DFT results

When low quartz (SiO2) (-1% uniaxial strain along [0001]) is calculated with PBEsol, the mean transverse strain is 0.130 %.
We ran PBEsol on Mg3Sb2 in P-3m1 (-1% biaxial strain in the (11-20) plane) (remark: doubtful: the gap is so narrow that the bands may be crossed or inverted) and found that its calculated smallest direct gap is 1.073 eV.
When ZrVN2Cl in F222, no. 22 is calculated with PBEsol, the lattice constant a is 5.101 Å, the lattice constant b is 5.107 Å, the lattice constant c is 11.55 Å, the density is 4.537 g/cm³ and the mean distance to the nearest neighbour is 2.042 Å.
We ran PBEsol on Au2Br3 in R-3c, no. 167 and found that its energy of formation is -0.06 eV per atom.
We ran r²SCAN on LiKH2S2 in P-4m2, no. 115 (at 16 GPa) and found that its mean electron mass is 0.26 electron masses.
When SnTaS2Se2 in P3m1, no. 156 (-2.4% biaxial strain in the (0001) plane) is calculated with PBE+D3(BJ), the density of states within about 0.2 eV of the Fermi level is 0.298 states/eV per atom and the mean in-plane stress, positive in tension is -4.215 GPa.
When CoNi3 in P63/mmc is calculated with PBEsol, the volume is 10.4 Å³ per atom.
When AlGaInSb3 in P3m1, no. 156 is calculated with HSE06, the calculated band gap is 0.16 eV.
We ran HSE06@PBE on Si2N2O in Cmc21 (+3% uniaxial strain along [010]) and found that its calculated band gap is 6.33 eV.
We ran PBE on AlGaTi2 in Cmmm, no. 65 (+1.5% uniaxial strain along [010]) and found that its volume is 16.1 Å³ per atom.
We ran PBE+D3(BJ) on LuRbAsI in R3m, no. 160 and found that its mean electron mass is 0.75 electron masses.
We ran EAM (force field) on MoFe2Al in I4/mmm (remark: doubtful) and found that its volume is 13.7 Å³ per atom.
When MnCo2Fe in P4mm, no. 99 is calculated with SevenNet-0 (machine-learned potential), the bulk modulus is 385 GPa.
We ran PET-MAD-S 1.6 (machine-learned potential) on Hg2AsCl in R3m and found that its volume is 30.4 Å³ per atom.
We ran LDA on Ga6InAlAs8 in I-42m, no. 121 (+0.5% uniaxial strain along [100]) and found that its lattice constant c is 22.65 Å, its density is 5.279 g/cm³, its mean distance to the nearest neighbour is 2.446 Å, its shortest distance from Al to its first shell of neighbours is 2.436 Å, its longest distance from Al to its first shell of neighbours is 2.436 Å and its mean transverse strain is -0.158 %.
We ran r²SCAN on OsTaBa2O6 in P4/mmm, no. 123 and found that its density of states within about 0.2 eV of the Fermi level is 0.397 states/eV per atom.
Experimentally, unstrained InAgS2 (chalcopyrite, I-42d) has a band gap of 1.88 eV (300 K, direct). When InAgS2 in I-42d, no. 122 (on the lattice of AgGaS2) is calculated with HSE06@PBE, the calculated smallest direct gap is 1.571 eV.
When AlGa2AuP4 in Pm, no. 6 is calculated with PBE, the energy of formation is -0.25 eV per atom.
We ran PBE on MnCdTe2 in Pmn21, no. 31 (remark: not the ground state) and found that its net moment is 1.25 μB per atom.
When TiSSe in P63mc, no. 186 is calculated with PBEsol (remark: doubtful), the density of states within about 0.2 eV of the Fermi level is 0.267 states/eV per atom.
When Li13Ge5 in P-3m1, no. 164 is calculated with PET-OMAD-S (machine-learned potential) (remark: without LO-TO splitting), the top optical phonon is 415 cm⁻¹.
When TiZrMn2O6 in R3, no. 146 is calculated with PBE0, the calculated smallest direct gap is 3.409 eV and the largest spin moment on one atom is 4.449 μB.
When orthorhombic CuTe is calculated with LDA, the density of states within about 0.2 eV of the Fermi level is 0.352 states/eV per atom and the mean Fermi velocity is 7.346 10⁵ m/s.
When Fe2BiAlO6 in R3, no. 146 (+0.75% uniaxial strain along [0001]) is calculated with PBEsol, the mean transverse strain is -0.198 %.